DFT results

Calculations on Pt2CoFeB4 (space group Pm, No. 6) with DFT-LDA yield a mean nearest-neighbour (NN) distance of platinum for a coordination number of 4 of 2.201 angstrom.